{"compound": "InGaS3", "space_group": "R3m", "method": "r2SCAN+D3(BJ)", "ρ [g/cc]": 4.548, "mean nearest-neighbour distance [Å]": 2.479, "lattice parameter along the a axis [Å]": 3.658, "length of lattice vector c [Å]": 26.54, "mean distance between the S site and its first-shell neighbors [Å]": 2.581}
{"compound": "Pt7Ge", "space_group": "Fm-3m", "system": "+2% uniaxial strain along [110]", "method": "DFT (r2SCAN)", "ρ [g/cc]": 19.46, "mean nearest-neighbour distance [Å]": 2.767, "minimum first-shell distance around Ge [Å]": 2.767, "longest Ge bond length in the first coordination shell [Å]": 2.842, "avg. transverse strain εT [%]": -0.849}
{"compound": "SrGa2As2", "space_group": "R-3m", "method": "DFT (r2SCAN)", "ρ [g/cc]": 5.119, "mean nearest-neighbour distance [Å]": 2.617, "lattice parameter along the a axis [Å]": 4.061, "length of lattice vector c [Å]": 25.68, "average distance from the Ga site to its 4 nearest neighbors [Å]": 2.515, "measured": "SrGa2As2 (monoclinic, P2/m): density = 5.175 g/cm³ (200 K, X-ray density)"}
{"compound": "YZn2AlGa", "space_group": "P4/nmm", "method": "DFT (r2SCAN)", "ρ [g/cc]": 5.842, "mean nearest-neighbour distance [Å]": 2.593}
{"compound": "CdMg5Te6", "space_group": "P3m1", "method": "DFT (r2SCAN)", "ρ [g/cc]": 4.072, "mean nearest-neighbour distance [Å]": 2.800, "lattice parameter along the a axis [Å]": 4.582, "length of lattice vector c [Å]": 22.42, "average distance from the Mg site to its 4 nearest neighbors [Å]": 2.799}
{"compound": "TiPd3Si5", "space_group": "Imm2", "method": "DFT (r2SCAN)", "ρ [g/cc]": 5.776, "mean nearest-neighbour distance [Å]": 2.488, "lattice parameter along the a axis [Å]": 4.086, "b-axis lattice constant [Å]": 12.44, "length of lattice vector c [Å]": 5.741, "average distance from the Ti site to its 10 nearest neighbors [Å]": 2.747}
{"compound": "Mg6MnAs2", "space_group": "P-62m", "system": "P-62m order with 42% unlike pairs", "method": "DFT (PBEsol)", "remark": "not the ground state", "ρ [g/cc]": 3.228, "mean nearest-neighbour distance [Å]": 2.744, "lattice parameter along the a axis [Å]": 7.202, "length of lattice vector c [Å]": 8.030}
{"compound": "Zn2Gd", "space_group": "Fd-3m", "system": "-1% strain applied along the [110] axis", "method": "DFT (PBEsol)", "ρ [g/cc]": 8.668, "mean nearest-neighbour distance [Å]": 2.835, "minimum first-shell distance around Zn [Å]": 2.669, "longest Zn bond length in the first coordination shell [Å]": 2.702, "avg. transverse strain εT [%]": 0.257}
{"compound": "Co3Ru2Si5", "space_group": "C2/m", "method": "DFT (r2SCAN)", "ρ [g/cc]": 7.490, "mean nearest-neighbour distance [Å]": 2.296, "lattice parameter along the a axis [Å]": 11.70, "b-axis lattice constant [Å]": 4.187, "length of lattice vector c [Å]": 4.869, "interaxial angle β in the conventional cell [deg]": 105.1}
{"compound": "Lu6MnAs2", "space_group": "P-62m", "method": "DFT (r2SCAN)", "ρ [g/cc]": 9.910, "mean nearest-neighbour distance [Å]": 2.933, "lattice parameter along the a axis [Å]": 7.623, "length of lattice vector c [Å]": 4.178, "mean distance between the Lu site and its first-shell neighbors [Å]": 3.233}
{"compound": "Ba2Zn7In", "space_group": "P-4m2", "method": "DFT (r2SCAN)", "ρ [g/cc]": 6.156, "mean nearest-neighbour distance [Å]": 2.830, "lattice parameter along the a axis [Å]": 4.557, "length of lattice vector c [Å]": 11.00, "average distance from the In site to its 4 nearest neighbors [Å]": 2.742}
{"compound": "Mo4Al3", "space_group": "Fmmm", "method": "DFT (r2SCAN)", "ρ [g/cc]": 7.248, "mean nearest-neighbour distance [Å]": 2.682, "lattice parameter along the a axis [Å]": 3.226, "b-axis lattice constant [Å]": 4.385, "length of lattice vector c [Å]": 30.11, "average distance from the Al site to its 14 nearest neighbors [Å]": 2.881}